First-principles data

| Compound | System | Method | Si effective coordination number | Mean bond length at Si sites [Å] | N effective coordination number | Mean bond length at N sites [Å] |
|---|---|---|---|---|---|---|
| B1-phase Al0.75Sc0.25N with Mg occupying 8.33% and Si occupying 8.33% of cation sites | relaxed lattice parameters and positions (zero stress), one Al28Sc12Si4Mg4N48 SQS, no configurational averaging | r2SCAN+rVV10 | 5.8 | 1.967 | 5.7 | 2.069 |